Calculated properties

Calculations on 4H-SiC (P63mc) (+1% biaxial strain in the (0001) plane) with DFT-LDA yield a hole effective mass (harmonic mean over directions) of 0.656 m_0, an E$_{strain}$ of 3.848 meV/atom and a direction-averaged in-plane stress σ$_{ip}$ (positive for tension) of 6.005 GPa. Measurements on unstrained SiC (4H, P63mc) find a hole mass of 1 m_e (300 K). With SCAN, we obtain for CdSnO$_{2}$ (P4/nmm) a hole effective mass (harmonic mean over directions) of 0.722 m_0. Calculations on ordered Sn$_{0.25}$Ge$_{0.75}$S$_{0.25}$Se$_{0.75}$ (Pm) (at 1 gigapascals) with DFT-LDA yield a hole effective mass (harmonic mean over directions) of 0.292 m_0. With r²SCAN, we obtain for ordered Sn$_{0.5}$Si$_{0.5}$O$_{2}$ (P2) (uniaxial [010] strain of +2%) a hole effective mass (harmonic mean over directions) of 4.902 m_0, an E$_{strain}$ of 0.326 meV/atom and a longitudinal stress in uniaxial tension (+) or compression (−) of 0.699 GPa. Calculations on β-Si$_{3}$N$_{4}$ (-1.5% uniaxial deformation along [0001], cell otherwise fixed) with GGA-PBEsol yield a hole effective mass (harmonic mean over directions) of 1.042 m_0, an E$_{strain}$ of 4.417 meV/atom and a longitudinal stress in uniaxial tension (+) or compression (−) of -8.264 GPa. With GGA-PBE, we obtain for GaAlO$_{3}$ (C2/m) (lattice fixed to that of InAlO$_{3}$) (remark: doubtful) a hole effective mass (harmonic mean over directions) of 2.352 m_0. Calculations on a sheet of HfSSe (in-plane ε$_{xx}$ = ε$_{yy}$ = +0.75%) with GGA-PBE yield a hole effective mass (harmonic mean over directions) of 0.214 m_0, an E$_{strain}$ of 0.804 meV/atom and a mean in-plane stress (σ$_{xx}$ + σ$_{yy}$)/2 (negative in compression) of 0.653 N/m. With rev-vdW-DF2, we obtain for CuBiSeCl$_{2}$ (Cmcm) (lattice fixed to that of CuBiSCl$_{2}$) (remark: doubtful) a hole effective mass (harmonic mean over directions) of 1.126 m_0.